crystal  symmetry  functional  remark  energy of mixing from CsSbWO6 and CsNbWO6 in the Imma structure [meV/atom]
Cs2NbSbW2O12  C2/m, monoclinic  PET-MAD-S 1.6+D3(BJ) (machine-learned potential)  doubtful: the cell and its end members may not have kept one structure  -2.637